First-principles data

YTiNi (space group P4/nmm, tetragonal) by r2SCAN -> avg. Bader charge (Y) 1.37 e, avg. Bader charge (Ti) 1.05 e, avg. Bader charge (Ni) -2.43 e
Rb$_{2}$TeSe$_{4}$ (space group C2/m, monoclinic) by r2SCAN+rVV10 -> modulus of rigidity (G) 11.9 GPa, elastic modulus 30.0 GPa, Poisson's ratio (μ) 0.26, crystallographic density D$_{x}$ 4.57 g cm⁻³, bulk modulus of elasticity 20.2 GPa, universal anisotropy index (5G_V/G$_{R}$ + K$_{V}$/K$_{R}$ − 6) 0.92
Ti$_{2}$PdAl$_{8}$ (space group P4/mmm, tetragonal) by r2SCAN -> ε$_{2}$^inter(3 eV) 17, ε$_{2}$^inter(5 eV) 12
Fe6Co (space group R-3m) by r2SCAN -> magnetisation μ$_{0M}$ 2.53 T, spin polarisation at the Fermi level -60 %
FeCo3 (space group Immm) by r2SCAN -> electric field gradient V$_{zz}$ at Fe -1.06 ×10²¹ V/m², asymmetry parameter η of the Fe EFG tensor 0.57
La$_{2}$Pt$_{6}$Sb (space group C2/m, monoclinic) by r2SCAN -> ε$_{2}$^inter(3 eV) 13, ε$_{2}$^inter(5 eV) 9.1
D019 Fe$_{3}$Ge (space group P6$_{3}$/mmc, hexagonal) by r2SCAN -> iron 3d density of states at the Fermi energy per eV per iron atom 0.54, germanium 4s density of states at the Fermi energy per eV per germanium atom 0.051, germanium 4p density of states at the Fermi energy per eV per germanium atom 0.31
Tl$_{2}$PbMnCl$_{6}$ (space group P$\bar{1}$, triclinic) by HSE06 -> highest Mn on-site moment magnitude within atom-centered spheres 4.47 μ_B
Ni$_{4}$PtCu$_{4}$ (space group I4/mmm, tetragonal) by r2SCAN -> electric field gradient V$_{zz}$ at Ni 1.56 ×10²¹ V/m², asymmetry parameter η of the Ni EFG tensor 0.90, magnitude of C$_{Q}$(Ni) 6.12 MHz, maximum nickel nuclear quadrupole resonance (NQR) frequency 3.45 MHz, electric field gradient V$_{zz}$ at Cu 0.61 ×10²¹ V/m², asymmetry parameter η of the Cu EFG tensor 0.72
Mg$_{8}$In$_{5}$Sn (space group I$\bar{4}$, tetragonal) by r2SCAN -> ε$_{2}$^inter(3 eV) 6.6, ε$_{2}$^inter(5 eV) 1.5
Sr2Ag4SnBi3 (space group P-4m2) by r2SCAN+rVV10 -> L* value 70, CIELAB red-green coordinate a* 0.00, b* coordinate in CIELAB colour space -2, C* value in CIELAB color space 2
Mn$_{2}$Ge$_{3}$O$_{8}$ (space group C2/m, monoclinic) by r2SCAN+U -> DOS effective mass m$_{d}$* of the conduction band 0.34 m₀, electron effective density of states (Nc) at 300 K 5e+18 per cm³, gap to the next-higher conduction band in the same spin channel 1.92 eV, hole effective mass 2.9 m₀, DOS effective mass m*$_{DOS}$ (holes) 4.0 m₀, VB effective density of states at 300 K 2e+20 per cm³